Simulation summary

Formula & Symmetry & Theory & Result \\
\hline
LaBO3 & P213 & r²SCAN & computed minimum direct band gap 4.85 eV \\
NaLaZr2O6 & Pmc21, #26 & HSE & computed minimum direct band gap 5.84 eV \\
Al2Mo2O8(AsO4) & C2/c, #15 & PBE0 & computed minimum direct band gap 1.47 eV; ρ_calc 3.24 g/cc; energy relative to competing phases 129 meV atom⁻¹ \\
Rb2K2OCl2 & I4/mmm, #139 & HSE & computed minimum direct band gap 2.13 eV \\